Within DD-RSH-CAM, a P substitutional on S (PS) in triclinic ordered GeSe0.75S0.25 in P-1, no. 2 (ordered phase of the alloy) (remark: may be too deep; this method missed its lab check) is found to have a (1-/0) thermodynamic transition level above the valence band edge of 0.24 eV and a (1-/0) thermodynamic transition level below the conduction band edge of 1.18 eV.
Within r²SCAN molecular dynamics, the recoil ejection of I from the surface of Si(100)-(2×1), with one H on each dimer atom, then modified (H replaced by I: 6.8 per nm²) (kick along the outward normal to the I atom, which has 1 I-Si bond to the surface and is outermost, 1.18 nm² cell at 0 K, one trajectory after a recoil of 3.732 eV) is found to have an I kinetic energy perpendicular to the surface at 23.62 fs of 3.03 eV, an I kinetic energy perpendicular to the surface at 47.47 fs of 2.15 eV, an I kinetic energy perpendicular to the surface at 79.26 fs of 1.27 eV, an I kinetic energy perpendicular to the surface at 122.98 fs of 0.71 eV and an I kinetic energy perpendicular to the surface at 174.65 fs of 0.53 eV.
The etch step (*O)SiF3 + HF(g) → *OH + SiF4(g) (HF breaking the last Si-O back bond; once the site has reacted with 2 HF) on a-SiO2 surface at a coverage of 4.1 F nm⁻² (Si center with bond distances of 1.56, 1.57 and 1.57 Å to F and 1.60 Å to O before reaction, 1.60 Å bond cleaved, 1.45 nm² simulation cell) was studied in rev-vdW-DF2//r²SCAN+rVV10 (remark: not checked against measurements; one patch of a glass that a learned potential made; one site of one small amorphous model; the surface is metastable, as it has a lower form), where its ΔE_ads prior to reaction (< 0 when bound) equals -0.37 eV, its reaction energy from separated reactants to separated products equals -0.10 eV, its reaction energy ΔEr (free reactants to adsorbed products, desorption excluded) equals -0.32 eV and its energy required to desorb the volatile reaction product equals 0.22 eV.
Within r²SCAN molecular dynamics, the recoil ejection of AlF from the surface of AlN(0001) at an F coverage of 3/4 relative to the outermost Al atoms (whole AlF group kicked away from the surface along its normal, ligands shared with neighbours included, 3 Al-N and 1 F-Al surface bonds, Al 1.81 Å below the topmost atom, 1.00 nm² slab cell at 0 K) (remark: not checked against measurements) is found to have an estimated outward translational kinetic energy of emitted AlF2 far from the surface, given a recoil of 13.7 eV of 0.31 eV and an estimated outward translational kinetic energy of emitted AlF2 far from the surface, given a recoil of 14.45 eV of 0.89 eV.
Within PBEsol on HSE06 geometries, a vanadium substitutional on Ti in rutile titanium(IV) oxide in P4_2/mnm, no. 136 (charge 0, spin 1/2, about C2v symmetry, nucleus: V with 6 O at 1.73 to 2.16 Å, part of the defect and with the most spin) (remark: its structure isn't quite that of the measured centre) is found to have a ∫(ρ↑ − ρ↓) dV over the atom's Voronoi cell of 0.837 electrons.
Within ωB97M-V//ωB97X-D3(BJ), the gas-phase dissociative electron attachment e⁻ + Ru(CO)(tBu-dad) → Ru(CO) + tBu-dad⁻ (tBu-dad: 1,4-di-tert-butyl-1,4-diazabutadiene) (remark: not checked against measurements; a ground state's spin is unsure) is found to have a thermochemical threshold at 0 K of 2.27 eV.
Within rev-vdW-DF2, chd adsorbed on Ru(0001) precovered with 0.6 cymene per nm² (1.59 nm² cell, chd: 1,3-cyclohexadiene, cymene: p-cymene) (remark: this method missed its lab check on clean surfaces; the clean surface's cell may differ in width) is found to have an adsorption energy relative to that on the clean surface (positive = destabilized) of 0.31 eV.
Within DFT (LDA), rocksalt-structured Al0.67Sc0.33N with 4.17% of its cation sites taken by Ca and 4.17% by Hf (cell and ions relaxed to zero stress, single Al28Sc16Hf2Ca2N48 SQS cell) (remark: not checked against measurements) is found to have an a lattice parameter of 4.234 angstrom.
Within DD-PBE0 on HSE06 geometries, Fe on Ga's site next to In on Ga's site in wurtzite GaN in P63mc (charge +1, spin 2, about Cs symmetry, nucleus: Ga with 4 N at 1.93 to 1.96 Å, 3.24 Å from the atom with the most spin, mean of 2 alike) (remark: the isotropic part lacks core polarization) is found to have a Fermi contact term for ⁶⁹Ga of 11.6 MHz and an axial hyperfine coupling constant b of ⁶⁹Ga (with A∥ = a + 2b) of 1.93 MHz.
Within DFT-r2SCAN, a regular Si atom (as a self-trapping site) near the interface of SiO2 on Si3N4 (2.4 Å deep in the a-Si3N4 layer measured from interface 1, bonded to 4 N) (remark: one site in one model; shallow levels aren't counted) is found to have a stable defect charge at EF − EV = 0, with EV that of a-Si3N4 of 0.00 e and a defect charge state with the Fermi level at the conduction band edge of amorphous Si3N4 of -1 e.
Interstitial Se in zinc-blende ZnSe in F-43m (net spin 1 μB at charge +1 and 0 μB at charge 0) was studied in DD-r²SCAN (remark: such values missed their lab check), where its E(q = +1, Req of q = 0) − E(q = +1, Req of q = +1) equals 0.32 eV, its Huang–Rhys factor S for relaxation in charge state +1 from the geometry of charge state 0 equals 24, its ħω_eff, charge state q = +1, along the +1/0 configuration coordinate equals 12 meV, its E(q = 0, Req of q = +1) − E(q = 0, Req of q = 0) equals 0.41 eV, its Huang–Rhys factor S for relaxation in charge state 0 from the geometry of charge state +1 equals 27 and its ħω_eff, charge state q = 0, along the +1/0 configuration coordinate equals 14 meV.
Within DFT-r2SCAN, an O atom (bonded to 4 In; 3.59 Å from the defect) at an O vacancy (charge +2; the missing O was bonded to 2 In and 1 Ga; nearest metals Ga at 1.3 Å, In at 2.4 Å, In at 2.5 Å, Zn at 2.9 Å and In at 3.3 Å) in amorphous mixed oxide of indium, gallium and zinc in the atomic proportions 10:1:1 (remark: not checked against measurements; a learned potential made the glass; includes a lasting rearrangement of the glass; without the cell's charged background, about 0.2 eV higher per unit of positive charge; with the core hole its sign may differ) is found to have an initial-state O 1s core-level binding energy shift relative to the O average in the defect-free film of -0.10 eV and an O 1s binding energy shift in the initial-state approximation, relative to the same atom without the defect of -0.44 eV.